When Mn3As (Cmcm, orthorhombic) (double counting: fixed, bands: r2scan, kelvin: 600) is calculated with r2SCAN+DMFT at 600 K with a fixed double counting, the relative change in ρ at one-tenth of the assumed scattering rate is 0.00 %, the paramagnetic-state power factor at 600 K from dynamical mean-field theory is 0.0 μW/(cm K²) and the electronic contribution to the thermal conductivity of the paramagnetic phase at 600 K (DMFT) is 7.7 W m-1 K-1.

When Fe5Ni4 (I4/mmm) is calculated with r2SCAN+DMFT at 600 K with a fixed double counting, the relative change in ρ at one-tenth of the assumed scattering rate is 7 %, the paramagnetic-state power factor at 600 K from dynamical mean-field theory is 0.0 μW/(cm K²) and the electronic contribution to the thermal conductivity of the paramagnetic phase at 600 K (DMFT) is 20.2 W m-1 K-1.

We ran r2SCAN+DMFT at 600 K with a fixed double counting on Fe3Co4Ga (P-4m2) (double counting: fixed, bands: r2scan, kelvin: 600) and found that its relative change in ρ at one-tenth of the assumed scattering rate is 6 %, its paramagnetic-state power factor at 600 K from dynamical mean-field theory is 0.0 μW/(cm K²) and its electronic contribution to the thermal conductivity of the paramagnetic phase at 600 K (DMFT) is 15.0 W m-1 K-1.

When LaMn4Al8 (I4/mmm, tetragonal) is calculated with r2SCAN+DMFT at 600 K with a fixed double counting, the relative change in ρ at one-tenth of the assumed scattering rate is 11 % and the electronic contribution to the thermal conductivity of the paramagnetic phase at 600 K (DMFT) is 10.6 W m-1 K-1.